Calculated properties

Compound & Space group & Method & G-modulus [GPa] & Elastic modulus [GPa] \\
\hline
Er2Yb3Mg4 & I4mm & GGA-PBE & 17 & 43 \\
W$_2$VLu$_2$Si$_4$ & P2$_1$/c, No. 14 & GGA-PBE & 103 & 256 \\